Simulation summary

Formula; Symmetry; Case; Method; Remark; CBM effective mass [m0]
ScInN2; P-4m2; -; PW91; -; 0.28
Mg2CdZn3O6; Cm; +1% biaxial strain in the (001) plane, other dimensions held; DFT (PBE); doubtful: the differences between the cells may be largely numerical noise or rounding; 0.20
PbCdTe2; P3m1; -; DFT (PBE); -; 0.33
Zn4GeSi3N8; P-4; -; r2SCAN meta-GGA; -; 0.30
MoWS3Se; Cm; -2% biaxial strain in the (100) plane; PBE+D3(BJ); doubtful; 0.49
MoWO6; -; 2D sheet, +2% uniaxial strain in its plane, at right angles to a shortest lattice vector; WC; -; 0.68
Bi2InScO6; R3; +2.25% shear strain between [0001] and [11-20]; DFT-LDA; doubtful; 0.77
Si2GeO6; C2; -; mBJ; -; 0.65